r2SCAN+rVV10 gives a slab of Pca2_1 Hf$_{0.5}$Zr$_{0.5}$O$_2$(111) in contact on both sides with the (111) surface of short-circuited platinum electrodes (6 cation planes thick, ordered alloy, fcc Pt strained to fit the film, abrupt single-domain model, polarization counted from cubic fluorite, polarized from bottom to top, with one O vacancy just above cation plane 4 from the bottom (by its place in the cubic fluorite), on a site that is threefold in the bulk, one per 45 Å², neutral cell) (remark: not checked against measurements; an electrode reconstructed; includes a local reversal of the film's polarization; the defect may be spread over several sites; includes a change in the film far from the defect; includes a slide or shear of the stack; includes the electrode's rearranging) a VFE (uncorrected, relative to O$_2$ at 0 K) of 3.86 eV.